Calculated properties

Within r²SCAN, rhombohedral HfNb$_{2}$WC$_{3}$ (R3m) is found to have a density of states within about 0.2 eV of the Fermi level of 0.346 states/eV per atom.

Ga2B2As3Sb (P3m1) (+2% biaxial strain in the (10-10) plane, other dimensions held) was studied in r²SCAN, where its density of states within about 0.2 eV of the Fermi level equals 0.155 states/eV per atom, its energy relative to the unstrained cell equals 9.549 meV/atom and its mean in-plane stress, positive in tension equals 3.862 GPa.

hexagonal YIn$_{2}$Ga$_{6}$ (P6/mmm) was studied in TM, where its density of states within about 0.2 eV of the Fermi level equals 0.384 states/eV per atom.

Within PBEsol, tetragonal Cu$_{5}$Au$_{2}$Al (I4/mmm) is found to have a density of states within about 0.2 eV of the Fermi level of 0.292 states/eV per atom, an elastic constant C11 of 257.2 GPa, an elastic constant C12 of 62.47 GPa, an elastic constant C13 of 156.1 GPa, an elastic constant C33 of 193.4 GPa and an elastic constant C44 of 90.88 GPa.

monoclinic Ta$_{2}$IrAl$_{5}$ (C2/m) (+3.6% strain applied along the [010] axis) was studied in HSE06, where its density of states within about 0.2 eV of the Fermi level equals 0.418 states/eV per atom, its energy relative to the unstrained cell equals 14.17 meV/atom and its uniaxial stress, positive in tension equals 7.517 GPa.

body-centered cubic Sn (under 1.5 GPa) was studied in HSE03, where its density of states within about 0.2 eV of the Fermi level equals 0.519 states/eV per atom and its mean Fermi velocity equals 16.63 10⁵ m/s.

monoclinic Au$_{2}$Ag$_{2}$In (C2/c) was studied in PBEsol, where its density of states within about 0.2 eV of the Fermi level equals 0.312 states/eV per atom.

Within SCAN, In2B2N3As (P3m1) (remark: doubtful) is found to have a density of states within about 0.2 eV of the Fermi level of 0.405 states/eV per atom.

trigonal CoNiCl$_{6}$ (P-31m) was studied in MS2, where its density of states within about 0.2 eV of the Fermi level equals 0.487 states/eV per atom, its spin polarisation near the Fermi level equals 100 % and its largest spin moment on one atom equals 0.998 μB.

orthorhombic CoRh (Pnma) was studied in PBEsol, where its density of states within about 0.2 eV of the Fermi level equals 1.517 states/eV per atom, its spin polarisation near the Fermi level equals 17.52 %, its shear modulus (Hill average) equals 111.7 GPa, its Young's modulus (Hill average) equals 289.5 GPa, its largest spin moment on one atom equals 1.657 μB and its Poisson's ratio (Hill average) equals 0.296.

orthorhombic Sn$_{3}$Si$_{6}$C (Imm2) (+1% isotropic strain within the (001) plane) was studied in WC (remark: doubtful: the k-mesh, or the interpolation on it, may be too coarse), where its density of states within about 0.2 eV of the Fermi level equals 0.136 states/eV per atom.

orthorhombic MoNiAg$_{2}$Al$_{6}$ (Amm2) (-3% [100] uniaxial strain, lateral dimensions fixed) was studied in HSE06, where its density of states within about 0.2 eV of the Fermi level equals 0.206 states/eV per atom, its energy relative to the unstrained cell equals 9.427 meV/atom and its uniaxial stress, positive in tension equals -6.801 GPa.